Calculated properties

1. IrCaTl2O6 in P2_1/c: r2SCAN meta-GGA states at the Fermi level 0.20 per eV per atom
2. Ir7Rh2La3 in R-3m: r2SCAN meta-GGA states at the Fermi level 0.87 per eV per atom
3. Sn2Ag2La2Ba in R-3m: r2SCAN meta-GGA states at the Fermi level 0.095 per eV per atom
4. MnAgTlBr6 in P312: r²SCAN+U+rVV10 states at the Fermi level 0.095 per eV per atom
5. Pd5MgSi in P4/mmm: r2SCAN meta-GGA states at the Fermi level 0.31 per eV per atom
6. Ga2MgSc2 in P4/mbm: r2SCAN meta-GGA states at the Fermi level 0.63 per eV per atom
7. Sc2MgRh4Ga in P4/mmm: r2SCAN meta-GGA states at the Fermi level 0.30 per eV per atom
8. Au2Pt5Zr in Fmmm: r2SCAN meta-GGA states at the Fermi level 0.41 per eV per atom
9. La4PNTe2 in P2/m: r²SCAN+rVV10 states at the Fermi level 0.42 per eV per atom
10. C14 Laves phase Os2Lu: r2SCAN meta-GGA states at the Fermi level 0.96 per eV per atom
11. Ni14FeTa in P4/mmm: r2SCAN meta-GGA states at the Fermi level 1.14 per eV per atom
12. Ga2IrMg8 in C2/m: r2SCAN meta-GGA states at the Fermi level 0.30 per eV per atom
13. Pt6Ni5Mo in Immm: r2SCAN meta-GGA states at the Fermi level 0.70 per eV per atom
14. TaRhIrPt in Pmmm: r2SCAN meta-GGA states at the Fermi level 0.61 per eV per atom
15. BaPb2As2 in R-3m: r²SCAN+rVV10 states at the Fermi level 0.004 per eV per atom
16. Ti6CON in P42nm: r2SCAN meta-GGA states at the Fermi level 0.48 per eV per atom
17. ScZrS3 in P21/m: r2SCAN meta-GGA states at the Fermi level 0.58 per eV per atom
18. Sr2Au2Sn in Immm: r2SCAN meta-GGA states at the Fermi level 0.26 per eV per atom
19. SnIn2BiSe4 in P2/m: r²SCAN+rVV10 states at the Fermi level 0.34 per eV per atom
20. Sr2MgAg3In4 in P-4m2: r2SCAN meta-GGA states at the Fermi level 0.52 per eV per atom
21. GaV2Nb in P4/mmm: r2SCAN meta-GGA states at the Fermi level 0.27 per eV per atom
22. Pt6Pd5Rh in Immm: r2SCAN meta-GGA states at the Fermi level 1.33 per eV per atom
23. Zn2Pt5Ni in Pbam: r2SCAN meta-GGA states at the Fermi level 0.71 per eV per atom
24. SnCuRhHf in F-43m: r2SCAN meta-GGA states at the Fermi level 0.24 per eV per atom